Relaxed structures from a DFT study of interstitial Ti at the 90° Shockley partial in Si (Fd-3m)

They can include metastable forms and reference structures, such as a clean host or a free molecule. Learned potentials proposed many of the starting structures, and made any amorphous part.

The defect in the dipole's cell (Si576Ti, charge -1, net moment 1.7 μB), relaxed in r2SCAN:
577
Lattice="18.8433 -18.9121 -0.0004 21.0148 18.9121 -0.0003 0 0 15.3992" pbc="T T T"
Si 16.501 -15.387 0.025
Si 16.423 -13.021 0.008
Si 23.079 -12.989 0.04
Si 18.644 -12.224 0.02
Si 25.252 -12.152 0.049
Si 11.922 -9.863 0.002
Si 25.223 -9.817 0.019
Si 20.839 -9.061 0.006
Si 7.479 -6.649 0.021
Si 29.638 -6.027 0.007
Si 23.087 -5.894 0.001
Si 9.71 -5.786 0.026
Si 29.657 -3.716 0.041
Si 23.189 -3.541 0
Si 25.408 -2.746 0.018
Si 25.563 -0.392 0.027
Si 35.489 0.333 0.038
Si 27.765 0.404 0.03
Si 35.286 2.708 0.012
Si 26.209 6.699 0.001
Si 26.251 9.073 0.004
Si 28.491 9.867 0
Si 23.978 13 0.016
Si 23.885 15.358 0.036
Si 21.003 -16.153 0.054
Si 9.703 -3.369 0.052
Si 5.078 -2.746 0.067
Si 37.834 -0.42 0.051
Si 2.49 0.403 0.104
Si 8.641 2.9 0.127
Si 4.335 3.57 0.078
Si 4.743 -0.391 0.205
Si 9.094 0.62 0.511
Si 11.355 0.624 1.447
Si 31.054 0.39 1.636
Si 32.937 -3.708 1.748
Si 15.74 -0.401 1.739
Si 32.943 -6.028 1.828
Si 13.15 -3.478 1.834
Si 17.996 0.386 1.831
Si 11.769 2.908 1.8
Si 13.984 3.592 1.83
Si 17.684 -16.156 1.939
Si 19.78 -12.997 1.946
Si 15.265 -12.263 1.925
Si 15.267 -9.878 1.91
Si 21.949 -9.839 1.934
Si 28.52 -9.789 1.901
Si 17.503 -9.08 1.916
Si 10.809 -9.028 1.928
Si 24.147 -9.019 1.94
Si 30.748 -6.777 1.906
Si 17.547 -6.712 1.894
Si 24.176 -6.672 1.928
Si 10.828 -6.623 1.94
Si 13.084 -5.858 1.877
Si 19.78 -5.914 1.908
Si 26.386 -5.879 1.92
Si 19.892 -3.554 1.893
Si 35.098 -2.9 1.903
Si 15.448 -2.747 1.852
Si 22.125 -2.74 1.92
Si 28.678 -2.738 1.94
Si 22.362 -0.387 1.914
Si 39.013 0.396 1.931
Si 18.279 2.734 1.857
Si 31.704 2.666 1.858
Si 24.939 2.761 1.922
Si 34.051 3.397 1.921
Si 20.511 3.543 1.89
Si 27.228 3.517 1.944
Si 34.04 5.811 1.926
Si 14.049 5.932 1.867
Si 20.629 5.901 1.895
Si 27.315 5.888 1.928
Si 29.576 6.641 1.907
Si 16.259 6.69 1.87
Si 22.859 6.701 1.915
Si 9.683 6.806 1.884
Si 16.287 9.033 1.873
Si 29.602 9.041 1.923
Si 22.901 9.063 1.917
Si 11.903 9.815 1.903
Si 18.486 9.835 1.894
Si 25.13 9.855 1.932
Si 18.459 12.186 1.894
Si 25.113 12.224 1.942
Si 20.653 12.991 1.917
Si 20.555 15.345 1.926
Si 19.882 -15.353 1.968
Si 21.979 -12.194 1.958
Si 6.324 -5.881 1.951
Si 6.255 -3.509 1.983
Si 26.473 -3.532 1.951
Si 8.474 -2.645 2.009
Si 1.411 -0.403 1.999
Si 28.763 -0.32 1.962
Si 24.596 0.42 1.978
Si 5.436 2.771 2.013
Si 7.563 3.666 2.038
Si 7.505 5.999 1.979
Si 22.746 16.15 1.958
Si 34.685 -0.604 2.098
Si 5.809 0.423 2.157
Si 8.086 -0.307 2.366
Si 32.52 -0.654 3.176
Si 12.375 -0.304 3.443
Si 14.666 0.4 3.636
Si 32.026 -2.958 3.728
Si 12.029 -2.648 3.749
Si 14.991 2.744 3.749
Si 10.768 3.76 3.749
Si 16.441 -13.007 3.847
Si 11.923 -9.86 3.847
Si 18.631 -9.851 3.843
Si 14.16 -9.059 3.829
Si 27.442 -9.006 3.83
Si 14.196 -6.677 3.805
Si 20.883 -6.694 3.835
Si 27.456 -6.672 3.84
Si 29.686 -5.971 3.831
Si 16.448 -5.91 3.813
Si 23.098 -5.881 3.849
Si 16.55 -3.547 3.785
Si 23.207 -3.528 3.846
Si 18.809 -2.759 3.811
Si 19.069 -0.407 3.774
Si 21.313 0.405 3.836
Si 35.338 2.712 3.827
Si 21.596 2.755 3.819
Si 30.642 3.429 3.835
Si 17.214 3.53 3.78
Si 23.851 3.553 3.848
Si 30.685 5.827 3.846
Si 17.323 5.885 3.796
Si 23.963 5.914 3.844
Si 10.776 6.066 3.795
Si 12.995 6.743 3.797
Si 19.538 6.688 3.818
Si 32.927 6.651 3.848
Si 19.578 9.045 3.824
Si 13.003 9.065 3.82
Si 15.207 9.82 3.797
Si 21.79 9.846 3.841
Si 15.19 12.151 3.782
Si 21.765 12.205 3.847
Si 17.379 12.942 3.839
Si 21.005 -16.148 3.9
Si 16.533 -15.367 3.852
Si 23.086 -12.98 3.888
Si 18.658 -12.211 3.862
Si 25.26 -12.136 3.897
Si 25.241 -9.796 3.866
Si 20.847 -9.051 3.853
Si 7.478 -6.65 3.873
Si 9.708 -5.786 3.877
Si 29.751 -3.635 3.852
Si 9.701 -3.369 3.902
Si 5.077 -2.744 3.915
Si 25.424 -2.722 3.866
Ti 30.115 -1.094 3.946
Si 25.71 -0.381 3.887
Si 38.053 -0.409 3.889
Si 2.483 0.404 3.945
Si 35.837 0.376 3.876
Si 28.326 2.699 3.884
Si 4.339 3.577 3.925
Si 26.213 6.689 3.86
Si 26.252 9.066 3.858
Si 28.491 9.864 3.855
Si 23.977 13.001 3.866
Si 17.308 15.277 3.856
Si 23.884 15.36 3.885
Si 19.462 16.139 3.858
Si 4.738 -0.389 4.049
Si 8.641 2.9 3.976
Si 27.948 0.374 4.053
Si 9.093 0.62 4.36
Si 11.352 0.624 5.295
Si 32.47 0.286 5.43
Si 15.741 -0.401 5.591
Si 11.767 2.907 5.649
Si 28.522 -9.781 5.75
Si 17.559 -6.698 5.742
Si 32.958 -6.027 5.722
Si 13.085 -5.858 5.725
Si 32.953 -3.714 5.723
Si 13.15 -3.477 5.683
Si 19.905 -3.546 5.74
Si 15.449 -2.747 5.701
Si 34.742 -0.435 5.746
Si 17.998 0.387 5.682
Si 31.954 2.626 5.668
Si 18.278 2.736 5.707
Si 20.513 3.544 5.74
Si 13.982 3.593 5.679
Si 14.048 5.932 5.716
Si 20.628 5.902 5.746
Si 16.257 6.692 5.72
Si 9.684 6.812 5.731
Si 16.287 9.035 5.728
Si 11.901 9.839 5.741
Si 17.692 -16.146 5.787
Si 19.888 -15.346 5.815
Si 13.085 -13.035 5.764
Si 19.785 -12.99 5.793
Si 15.31 -12.221 5.769
Si 21.984 -12.189 5.806
Si 15.289 -9.848 5.756
Si 21.954 -9.833 5.78
Si 17.521 -9.061 5.764
Si 10.811 -9.028 5.777
Si 24.153 -9.014 5.787
Si 24.188 -6.665 5.771
Si 30.749 -6.747 5.765
Si 10.829 -6.622 5.79
Si 6.322 -5.879 5.801
Si 19.792 -5.904 5.755
Si 26.398 -5.871 5.767
Si 6.253 -3.507 5.833
Si 26.513 -3.525 5.765
Si 28.732 -2.772 5.827
Si 35.063 -2.795 5.76
Si 22.14 -2.733 5.766
Si 22.413 -0.385 5.763
Si 24.674 0.41 5.822
Si 39.083 0.413 5.822
Si 24.955 2.757 5.778
Si 27.239 3.51 5.812
Si 34.172 3.499 5.752
Si 27.321 5.885 5.794
Si 7.506 6.002 5.827
Si 29.578 6.65 5.774
Si 22.858 6.701 5.766
Si 29.603 9.047 5.781
Si 22.9 9.063 5.769
Si 18.489 9.825 5.755
Si 25.129 9.854 5.783
Si 18.468 12.171 5.768
Si 25.112 12.224 5.792
Si 20.657 12.99 5.774
Si 20.567 15.345 5.788
Si 22.756 16.152 5.815
Si 8.472 -2.644 5.859
Si 1.455 -0.397 5.876
Si 5.434 2.774 5.862
Si 7.562 3.669 5.886
Si 5.803 0.425 6.007
Si 29.355 -0.482 6.211
Si 8.082 -0.306 6.214
Si 12.37 -0.304 7.292
Si 31.488 -0.608 7.37
Si 14.659 0.4 7.483
Si 16.553 -3.545 7.633
Si 31.862 -2.906 7.606
Si 12.028 -2.648 7.598
Si 19.083 -0.407 7.617
Si 14.987 2.745 7.598
Si 30.736 3.353 7.637
Si 17.21 3.531 7.627
Si 10.766 3.762 7.598
Si 17.32 5.887 7.646
Si 10.774 6.068 7.643
Si 12.992 6.75 7.643
Si 16.555 -15.351 7.709
Si 16.455 -12.991 7.699
Si 23.082 -12.984 7.738
Si 18.67 -12.201 7.714
Si 25.255 -12.146 7.746
Si 11.929 -9.856 7.695
Si 18.64 -9.841 7.693
Si 25.23 -9.81 7.715
Si 14.167 -9.054 7.678
Si 20.856 -9.044 7.701
Si 27.426 -9.026 7.679
Si 14.198 -6.673 7.654
Si 20.893 -6.686 7.682
Si 27.438 -6.702 7.689
Si 7.477 -6.645 7.724
Si 29.653 -6.006 7.697
Si 16.452 -5.907 7.661
Si 23.11 -5.875 7.694
Si 9.709 -5.785 7.726
Si 29.701 -3.694 7.725
Si 23.231 -3.52 7.685
Si 18.814 -2.757 7.656
Si 25.462 -2.722 7.699
Si 38.002 -0.4 7.717
Si 21.337 0.404 7.677
Si 35.764 0.4 7.681
Si 28.389 2.69 7.731
Si 21.6 2.755 7.669
Si 35.361 2.751 7.685
Si 23.856 3.55 7.696
Si 30.721 5.781 7.666
Si 23.964 5.913 7.694
Si 19.536 6.685 7.67
Si 26.213 6.692 7.713
Si 32.947 6.656 7.689
Si 19.578 9.04 7.681
Si 12.999 9.074 7.663
Si 26.252 9.069 7.711
Si 15.209 9.812 7.658
Si 21.788 9.848 7.692
Si 28.49 9.872 7.706
Si 15.195 12.138 7.658
Si 21.766 12.206 7.702
Si 17.366 12.977 7.682
Si 23.977 13.003 7.718
Si 17.294 15.328 7.693
Si 23.887 15.362 7.741
Si 19.459 16.152 7.709
Si 21.004 -16.147 7.753
Si 9.7 -3.368 7.752
Si 5.079 -2.741 7.769
Si 25.78 -0.379 7.76
Si 2.503 0.41 7.819
Si 8.637 2.901 7.825
Si 4.337 3.575 7.776
Si 4.75 -0.386 7.912
Si 28.075 0.35 7.944
Si 9.085 0.621 8.212
Si 11.348 0.624 9.146
Si 32.496 0.327 9.31
Si 15.736 -0.401 9.432
Si 32.903 -3.677 9.54
Si 13.15 -3.477 9.533
Si 15.449 -2.748 9.549
Si 17.992 0.386 9.518
Si 11.765 2.908 9.498
Si 13.98 3.596 9.528
Si 17.69 -16.144 9.645
Si 13.093 -13.018 9.617
Si 19.783 -12.992 9.646
Si 15.318 -12.211 9.621
Si 15.294 -9.841 9.607
Si 21.947 -9.84 9.632
Si 28.519 -9.788 9.598
Si 17.526 -9.056 9.613
Si 10.814 -9.029 9.624
Si 24.144 -9.027 9.638
Si 30.741 -6.773 9.611
Si 17.562 -6.694 9.591
Si 24.171 -6.682 9.624
Si 10.829 -6.623 9.638
Si 32.935 -6.001 9.569
Si 13.086 -5.858 9.575
Si 19.796 -5.901 9.602
Si 26.378 -5.904 9.619
Si 26.456 -3.562 9.634
Si 19.909 -3.543 9.584
Si 35.026 -2.775 9.599
Si 22.148 -2.735 9.606
Si 22.423 -0.386 9.611
Si 34.719 -0.416 9.583
Si 18.275 2.734 9.552
Si 31.973 2.652 9.552
Si 24.966 2.755 9.622
Si 20.507 3.543 9.584
Si 34.183 3.524 9.609
Si 14.045 5.937 9.564
Si 20.627 5.899 9.594
Si 27.331 5.876 9.636
Si 29.593 6.628 9.595
Si 16.256 6.689 9.574
Si 22.854 6.705 9.61
Si 9.681 6.807 9.581
Si 16.286 9.03 9.585
Si 29.609 9.035 9.617
Si 22.9 9.066 9.617
Si 11.902 9.821 9.596
Si 18.483 9.838 9.601
Si 25.126 9.864 9.629
Si 18.457 12.19 9.609
Si 25.112 12.231 9.642
Si 20.651 12.997 9.624
Si 20.559 15.353 9.639
Si 19.886 -15.348 9.671
Si 21.981 -12.195 9.658
Si 6.323 -5.873 9.652
Si 6.254 -3.503 9.685
Si 28.675 -2.87 9.669
Si 8.474 -2.642 9.711
Si 1.422 -0.398 9.722
Si 24.688 0.406 9.671
Si 39.036 0.409 9.666
Si 5.43 2.772 9.716
Si 27.264 3.498 9.651
Si 7.559 3.666 9.738
Si 7.502 5.998 9.678
Si 22.75 16.154 9.666
Si 29.101 -0.58 9.948
Si 5.801 0.424 9.872
Si 8.082 -0.305 10.073
Si 31.331 -0.596 11.063
Si 12.373 -0.304 11.14
Si 14.663 0.4 11.331
Si 31.787 -2.879 11.42
Si 12.03 -2.648 11.448
Si 14.988 2.746 11.446
Si 10.767 3.762 11.449
Si 11.927 -9.855 11.548
Si 18.634 -9.846 11.545
Si 14.166 -9.055 11.529
Si 27.418 -9.042 11.53
Si 14.198 -6.674 11.505
Si 20.882 -6.692 11.534
Si 27.423 -6.722 11.541
Si 29.644 -6.044 11.547
Si 16.452 -5.909 11.511
Si 23.096 -5.886 11.547
Si 16.553 -3.546 11.481
Si 23.201 -3.53 11.541
Si 18.815 -2.759 11.503
Si 19.063 -0.408 11.455
Si 21.305 0.406 11.502
Si 35.725 0.404 11.54
Si 21.591 2.755 11.509
Si 35.35 2.756 11.543
Si 30.715 3.388 11.484
Si 17.213 3.525 11.477
Si 23.845 3.558 11.528
Si 30.708 5.803 11.515
Si 17.323 5.878 11.494
Si 23.96 5.919 11.534
Si 10.774 6.068 11.494
Si 12.993 6.746 11.497
Si 19.536 6.686 11.516
Si 26.207 6.704 11.543
Si 32.943 6.658 11.541
Si 19.579 9.041 11.522
Si 12.998 9.068 11.519
Si 26.251 9.078 11.55
Si 15.202 9.823 11.506
Si 21.789 9.849 11.54
Si 28.492 9.87 11.542
Si 15.178 12.155 11.499
Si 21.765 12.209 11.549
Si 17.353 12.985 11.527
Si 17.267 15.338 11.527
Si 20.992 -16.153 11.61
Si 16.546 -15.354 11.566
Si 16.449 -12.994 11.553
Si 23.075 -12.992 11.591
Si 18.664 -12.206 11.567
Si 25.248 -12.155 11.598
Si 25.221 -9.821 11.567
Si 20.849 -9.051 11.553
Si 7.479 -6.646 11.567
Si 9.711 -5.786 11.575
Si 29.652 -3.74 11.581
Si 9.702 -3.37 11.602
Si 5.078 -2.741 11.62
Si 25.422 -2.736 11.561
Si 25.732 -0.39 11.636
Si 37.966 -0.398 11.58
Si 28.379 2.67 11.586
Si 4.328 3.568 11.631
Si 23.976 13.006 11.568
Si 23.886 15.365 11.59
Si 19.437 16.155 11.556
Si 2.46 0.4 11.677
Si 8.64 2.901 11.676
Si 4.725 -0.388 11.767
Si 28.027 0.316 11.787
Si 9.095 0.622 12.063
Si 11.355 0.625 12.996
Si 32.288 0.336 13.096
Si 15.739 -0.401 13.284
Si 11.768 2.909 13.349
Si 17.555 -6.701 13.443
Si 32.915 -5.981 13.407
Si 13.086 -5.859 13.426
Si 19.896 -3.55 13.44
Si 32.857 -3.645 13.363
Si 13.152 -3.478 13.383
Si 34.991 -2.773 13.431
Si 15.451 -2.747 13.399
Si 22.346 -0.387 13.443
Si 34.564 -0.431 13.386
Si 17.995 0.385 13.372
Si 18.278 2.733 13.404
Si 31.923 2.678 13.397
Si 20.511 3.543 13.434
Si 13.983 3.593 13.379
Si 14.047 5.932 13.415
Si 20.628 5.9 13.442
Si 16.259 6.683 13.418
Si 29.573 6.656 13.434
Si 9.682 6.805 13.433
Si 16.29 9.023 13.422
Si 18.486 9.831 13.443
Si 18.461 12.182 13.442
Si 17.665 -16.156 13.507
Si 19.868 -15.359 13.527
Si 13.077 -13.029 13.472
Si 19.77 -13.004 13.5
Si 15.304 -12.222 13.474
Si 21.97 -12.205 13.511
Si 21.936 -9.852 13.484
Si 15.286 -9.85 13.46
Si 28.516 -9.789 13.451
Si 17.518 -9.064 13.466
Si 10.812 -9.029 13.477
Si 24.132 -9.043 13.49
Si 30.731 -6.773 13.47
Si 24.152 -6.701 13.476
Si 10.83 -6.624 13.49
Si 6.325 -5.88 13.499
Si 19.787 -5.908 13.456
Si 26.355 -5.934 13.471
Si 26.406 -3.601 13.487
Si 6.256 -3.508 13.533
Si 28.615 -2.926 13.522
Si 22.129 -2.741 13.464
Si 24.572 0.425 13.481
Si 38.967 0.393 13.548
Si 24.929 2.767 13.459
Si 27.215 3.536 13.46
Si 34.155 3.509 13.465
Si 27.311 5.903 13.467
Si 7.503 5.997 13.529
Si 22.857 6.702 13.46
Si 22.901 9.064 13.464
Si 29.601 9.051 13.463
Si 11.899 9.82 13.452
Si 25.129 9.859 13.477
Si 25.113 12.227 13.49
Si 20.65 12.998 13.47
Si 20.557 15.356 13.478
Si 22.747 16.155 13.514
Si 8.475 -2.644 13.559
Si 1.381 -0.403 13.592
Si 5.434 2.771 13.564
Si 7.562 3.666 13.588
Si 5.808 0.423 13.711
Si 28.981 -0.64 13.77
Si 8.086 -0.307 13.917
Si 31.146 -0.605 14.874
Si 12.376 -0.304 14.992
Si 14.667 0.399 15.183
Si 16.549 -3.549 15.334
Si 31.782 -2.853 15.266
Si 12.031 -2.647 15.298
Si 19.06 -0.408 15.316
Si 14.991 2.744 15.297
Si 30.637 3.434 15.302
Si 17.215 3.527 15.328
Si 10.768 3.76 15.299
Si 17.324 5.882 15.345
Si 10.775 6.066 15.345
Si 12.993 6.741 15.347
Si 15.207 9.808 15.34
Si 15.188 12.136 15.313
Si 17.289 15.312 15.334
Si 18.622 -9.861 15.397
Si 14.159 -9.061 15.381
Si 27.42 -9.037 15.383
Si 14.194 -6.678 15.357
Si 20.874 -6.703 15.388
Si 27.423 -6.716 15.395
Si 16.447 -5.912 15.363
Si 18.808 -2.76 15.359
Si 21.301 0.407 15.372
Si 28.303 2.725 15.385
Si 21.592 2.756 15.365
Si 23.845 3.558 15.39
Si 30.679 5.831 15.351
Si 23.961 5.918 15.389
Si 32.926 6.646 15.394
Si 19.538 6.686 15.366
Si 19.579 9.042 15.371
Si 13 9.063 15.368
Si 21.79 9.846 15.388
Si 21.766 12.205 15.394
Si 17.361 12.966 15.357
Si 19.442 16.153 15.397
